At the HSE06@PBE level, a 2D slab of ordered W$_{0.5}$Mo$_{0.5}$Se$_2$ shows a CBM depth below vacuum of 3.42 eV.

According to GGA-PBEsol, a 2D slab of ordered In$_{0.5}$Ga$_{0.5}$Se (+4.8% in-plane biaxial strain) has a CBM depth below vacuum of 4.96 eV.

According to r²SCAN, a 2D slab of ordered Mg$_{0.5}$Cd$_{0.5}$Cl$_2$ (+4% in-plane uniaxial strain perpendicular to the shortest lattice vector) has a CBM depth below vacuum of 3.31 eV.

At the HSE level, a 2D slab of BiSbSeTe$_2$ (remark: doubtful) shows a CBM depth below vacuum of 4.51 eV.

According to LAK, a 2D slab of BN has a CBM depth below vacuum of 0.99 eV.

At the rev-vdW-DF2 level, a 2D slab of GeSb$_2$Se$_4$ (-1% in-plane uniaxial strain perpendicular to the shortest lattice vector) (remark: doubtful) shows a CBM depth below vacuum of 4.92 eV.

At the LDA level, a 2D slab of titanium sulfide (TiS$_2$) (cell parameters taken from SnS$_2$) shows a CBM depth below vacuum of 5.93 eV.

According to GGA-PBE, a sheet of SnSSe (remark: doubtful) has a CBM depth below vacuum of 5.45 eV.

At the GGA-PBE level, a 2D slab of ScSbSeTe$_2$ shows a CBM depth below vacuum of 4.72 eV.

At the GGA-PBEsol level, a 2D slab of indium sulfide (InS) (cell parameters taken from InSe) shows a CBM depth below vacuum of 4.94 eV.

According to AM05, a 2D slab of ordered PbS$_{0.5}$Se$_{0.5}$ (remark: doubtful) has a CBM depth below vacuum of 2.99 eV.

At the rev-vdW-DF2 level, a sheet of MoTe2 shows a CBM depth below vacuum of 3.96 eV.